First-principles data

slab of Ge(111) whose top-layer atoms are each capped with one Br, etch step Br2(g) → Br (on a further Br) + Br (on the site's neighbour Br and a further Br), with none of the surface's bonds parted (the first reaction of Br2 near the Ge-Ge back bond of (*Ge)3GeBr), 1.25 nm² supercell
functional: transition-state theory on HSE06-D3(BJ)//r2SCAN+rVV10 with a ωB97M-V cluster correction
remark: r2SCAN+rVV10 missed its lab check on barriers; a lower path may exist; another bond may react more easily
log10 of the rate of crossing the barrier in s⁻¹ (from the gas at 1 Torr, per free site, 25 °C): -45.2
log10 of the rate of crossing the barrier in s⁻¹ (from the gas at 1 Torr, per free site, 250 °C): -25.0
log10 of the rate of crossing the barrier in s⁻¹ (from the gas at 1 Torr, per free site, 600 °C): -14.0
log10 of the rate constant of crossing the barrier in s⁻¹ (from the adsorbed state, 25 °C): -37.7
log10 of the rate constant of crossing the barrier in s⁻¹ (from the adsorbed state, 250 °C): -16.4

amorphous SiO2 surface at a coverage of 4.1 OH per nm², Cl atom (in Cl3Nb; bonded to Nb; accepting an H bond from O; Cl-Nb 2.34 Å; one of 2 alike) of the adsorbed product of the step O-H* + O-NbCl4* → (O)2NbCl3* + HCl (earlier: NbCl5 binds at O-H and loses Cl as HCl), surface concentration Γ = 0.69 nm⁻²
functional: r2SCAN ΔSCF on r2SCAN+rVV10 geometries
remark: not checked against measurements; one small patch, and a learned potential made the glass; the surface is metastable, as it has a lower form; the product may have lower forms
core-level Cl 2p3/2 binding-energy shift (relative to Cl bonded to Nb in gaseous NbCl5, a mean over 5 such atoms): -0.53 eV
initial-state part of the Cl 2p3/2 shift (relative to Cl bonded to Nb in gaseous NbCl5, a mean over 5 such atoms): -0.11 eV
final-state (screening) part of the Cl 2p3/2 shift (relative to Cl bonded to Nb in gaseous NbCl5, a mean over 5 such atoms): -0.42 eV

diamond cubic Si [Fd-3m], Au on Si's site next to Te on Si's site, charge +1, spin 1, about C3v symmetry
functional: DD-PBE0 on HSE06 geometries
remark: the ground state is unsure
net spin on all the Au atoms: 0.33 electrons
net spin on all the Si atoms: 1.65 electrons
net spin on all the Te atoms: 0.02 electrons

V_O + 2 H near the m-HfO2(001)/a-SiO2 interface, distance to interface 1 = 0.7 Å, in m-HfO2
functional: r2SCAN
remark: one site in one model; a metastable level in HSE06; the passivant doesn't stay bonded at the defect; a nearby site is lower; a lower state of another sort isn't counted; its depth differs with its charge; the same calculation in HSE06 missed its lab check
transition level above valence band of monoclinic HfO2 (+4/+3): 2.55 eV

adsorbate-free Ta (110) facet, Cl atom (in ClW; bonded to W) of reacted WCl5 (split into ClW (on Ta) and 4 × Cl (on Ta)), surface concentration Γ = 0.81 nm⁻²
functional: r2SCAN on r2SCAN+rVV10 geometries
remark: other products may be lower
Bader charge of Cl (ground state): -0.59 e
Bader charge of Cl (with the core hole, counting its charge): 0.00 e
adsorbate's gain of Bader electrons with the core hole (which overstates the charge transfer): 0.90

aqueous [TeO3]²⁻, trigonal pyramidal, singlet
functional: B3LYP-D4/C-PCM with no outer waters
highest harmonic wavenumber: 694 cm-1

Si-O bond breaking by NH3(aq) in SiO2 modeled as a Si(OSiH3)3-OH cluster, 3 extra explicit H2O, [etchant] = 1 M, associative pathway
functional: r2SCAN-D4/SMD//B3LYP-D4
remark: this method missed its lab check; a structure keeps a stray imaginary mode
Gibbs energy of the third intermediate relative to the separated reactants (adduct, 25 °C): 98.3 kJ/mol

amorphous oxide with a metal composition of In:Ga:Zn = 5:1:6, O atom (bonded to 2 In, 1 Ga and 1 Zn; to 1 In, 1 Ga and 1 Zn without the defect; 3.23 Å from the defect) at interstitial H (charge -1; as a hydroxyl; nearest metals In at 2.6 Å, In at 2.6 Å, In at 2.6 Å, Ga at 2.7 Å and Zn at 2.9 Å)
functional: r2SCAN
remark: not checked against measurements; a learned potential made the glass; it may ionize in a larger cell; metals trap two of the electrons, and in HSE06 such forms are almost never as stable as charge +1; includes a lasting rearrangement of the glass; without the cell's charged background, about 0.2 eV higher per unit of positive charge; with the core hole its sign may differ
initial-state O 1s binding-energy shift (relative to its element's mean in the defect-free film): -0.06 eV
initial-state O 1s binding-energy shift (relative to the same atom without the defect): 0.24 eV

breaking of the Si-C bond by H2O attack on Si(OH)3-CH3 (a molecular model of low-k organosilicate) in aqueous media, neat H₂O, direct path not via an adduct, 2 added explicit H₂O
functional: PBE0-D3(BJ)/SMD//B3LYP-D4
remark: this method missed its lab check
Gibbs energy barrier at 25 °C (largest rise from the reactants or any minimum reached first): 207.1 kJ/mol
log10 of the Eyring rate per bond in s⁻¹ (25 °C, in pure water): -23.5

the reactant complex of the gas-phase oxidative addition Ru(dmbd)(CO)2 + HBr → RuH(dmbd)Br(CO)2, singlet; dmbd: 2,3-dimethylbutadiene
functional: ωB97M-V//ωB97X-D3(BJ)
remark: not checked against measurements
enthalpy at 298 K relative to the separated reactants: -52.6 kJ/mol

one Br atom on free-standing monolayer h-BN with a single B vacancy whose 3 rim atoms are replaced by O
functional: rev-vdW-DF2 on r2SCAN+rVV10 geometries
remark: r2SCAN+rVV10 missed the one such barrier measured; bonds of the sheet break open; partly strain, at r2SCAN+rVV10's lattice constant
energy relative to the free atom (at the transition state for passing through): 4.18 eV
energy relative to ½ Br2 (at the transition state for passing through): 5.42 eV
energy relative to an adatom on the pristine sheet (at the transition state for passing through): 4.77 eV

rhombohedral AlLaO3, Sr–Sr complex (Sr_La–Sr_La), most stable geometry for each charge state
functional: HSE06
remark: rough, as the host's stress is far from linear; the pair may not be bound; not checked against measurements
lowest principal value of the elastic dipole (positive if it expands the crystal) (charge -2, Fermi level at the valence band top): -0.4 eV
middle principal value of the elastic dipole (positive if it expands the crystal) (charge -2, Fermi level at the valence band top): 1.1 eV
highest principal value of the elastic dipole (positive if it expands the crystal) (charge -2, Fermi level at the valence band top): 4.1 eV

MoO2Cl2 on AlN(0001) with 0.75 F per top Al atom, not dissociated, surface concentration 1.00E14 cm-2
functional: r2SCAN+rVV10
remark: the slab has an unscreened polarization field; a bond of the surface opens
net Bader charge on the adsorbate: -0.03 e
vacuum level shift on adsorption: -0.02 eV

H interstitial in amorphous In-Sn-O (In:Sn = 9:1), 153-atom cell, configuration 6
functional: r2SCAN + transition-state theory
remark: a learned potential made the glass; the activation energy is too high, to judge by measurements on In-Ga-Zn oxides
activation energy of the defect's diffusivity (charge +1, 100 to 400 °C): 1.32 eV
log10 of the diffusivity's Arrhenius prefactor in cm²/s (charge +1, 100 to 400 °C): -1.8

BaF2(111), reaction BaI* + F* + HI(g) → BaI2* + HF(g) at a top Ba atom (originally bonded to 7 F), surface unit cell of 1.48 nm²
functional: r2SCAN+rVV10
remark: not checked against measurements; a state may be metastable
reaction energy of the ligand's uptake: -0.18 eV

zinc-blende GaAs [F-43m], Mg on Ga's site next to a vacancy of As, charge +1, spin 1/2, about C3v symmetry, nucleus: Ga with 4 As at 2.47 to 2.49 Å, 3.82 Å from the atom with the most spin, mean of 3 alike
functional: DD-PBE0 on HSE06 geometries
remark: this charge is never the stable one; not fully relaxed; the isotropic part lacks core polarization
isotropic ⁶⁹Ga hyperfine coupling a: 12.9 MHz
axial ⁶⁹Ga hyperfine coupling b (A∥ = a + 2b): 1.45 MHz

amorphous In-Ga-Zn oxide (In:Ga:Zn = 1:4:1), Ga atom (neighbours O at 1.85, 1.86, 1.86 and 1.89 Å; nearest metal Ga at 3.17 Å; 4.64 Å from the defect) at an O vacancy holding one H (charge 0; as H on metal; the missing O was bonded to 3 Ga; nearest metals Ga at 1.8 Å, Ga at 2.1 Å, Ga at 2.3 Å, Zn at 2.8 Å and Ga at 3.1 Å)
functional: HSE06 on r2SCAN geometries
remark: a learned potential made the glass; this form is never the stable one in HSE06
net s spin on the atom (in its PAW sphere): 0.007 electrons
net p spin on the atom (in its PAW sphere): 0.005 electrons
net d spin on the atom (in its PAW sphere): 0.001 electrons

antipolar orthorhombic (Pbca) HfO2 with La on 12.5% of the cation sites and compensating vacancies on 3.12% of the O sites, with the dopants clustered on neighbouring sites, Hf28La4O62 supercell, zero stress
functional: HSE06 on r2SCAN+rVV10 geometries
remark: not checked against measurements; the polar phase is strongly distorted
energy relative to the polar Pca21 phase: -7.8 meV per formula unit

the product complex of the gas-phase protolysis RhCl2I + HI → RhClI2 + HCl, triplet
functional: ωB97X-D3(BJ)
Rh-Cl distance (bond that the reaction breaks): 2.47 Å
Rh-Cl Mayer bond order (bond that the reaction breaks): 0.41
H-I distance (bond that the reaction breaks): 4.55 Å
H-I Mayer bond order (bond that the reaction breaks): 0.00
Rh-I distance (bond that the reaction forms): 2.51 Å
Rh-I Mayer bond order (bond that the reaction forms): 1.13

vacancy on the Si site near the interface of the HfO2/SiO2 layers on Si(110), 2.7 Å into the Si from interface 4, the lower (110) face of Si against SiO2, at a site bonded to 4 Si
functional: HSE06
remark: one site in one model; this method missed its lab check
isotropic Si-29 hyperfine coupling of the atom with the most spin (charge state +1): -244.3 MHz

baddeleyite-type HfO2, Lu–Zr complex (Lu_Hf–Zr_Hf), charge +1, spin 1, about C1 symmetry, nucleus: O with 2 Hf at 2.12 to 2.13 Å, 1 Zr at 2.17 Å and 1 O at 2.34 Å, 5.04 Å from the atom with the most spin
functional: PBEsol on HSE06 geometries
isotropic ¹⁷O hyperfine coupling a: -15.1 MHz
axial ¹⁷O hyperfine coupling b (A∥ = a + 2b): -27.2 MHz
quadrupole coupling eQVzz/h of ¹⁷O: -5.36 MHz
net spin on the atom (in its Voronoi cell): 0.358 electrons

N replacing O near the interface of an amorphous HfO2 layer on amorphous InGa3Zn2O8, within a-HfO2, 5.5 Å beyond interface 1, first shell of 4 Hf
functional: HSE06
remark: one site in one model; a metastable level; this method missed its lab check
transition level above valence band of amorphous InGa3Zn2O8 (0/-1): 2.46 eV
transition level below conduction band of amorphous InGa3Zn2O8 (0/-1): 0.40 eV
transition level above valence band of amorphous HfO2 (0/-1): 1.94 eV
transition level below conduction band of amorphous HfO2 (0/-1): 3.61 eV

Cu(111) surface, no adsorbates or surface termination groups, reaction C5H5* → C5H4* + H* (ligand's decomposition on a metal; following CpH → C5H5* + H), surface cell area 0.88 nm²
functional: r2SCAN+rVV10
Bader charge of the reacting H atom at the transition state: -0.06 e

fivefold site of FeF3(01-12), reaction Fe(hfac)* + F* + Hhfac(g) → Fe(hfac)2* + HF(g) at a top Fe atom (originally bonded to 5 F), surface unit cell of 1.33 nm²
functional: rev-vdW-DF2//r2SCAN+rVV10
remark: not checked against measurements; a state may be metastable; crowded by its periodic images
reaction energy of the ligand's uptake: 1.24 eV